Calculated properties

Formula  Space group  Theory  Result
Magnéli phase Ti6O11  P-1, #2  r2SCAN+U shifted to the HSE06 gap  index of refraction at 49° to the a-axis for a wavelength of 589 nm 1.62; index of refraction at 18° to the b-axis for a wavelength of 589 nm 2.22; refractive index at 589 nm at 29° to the c axis 2.41
La4Bi3  I-43d, #220  r2SCAN  avg. spin mag. moment per La (own + induced) 0.65 μB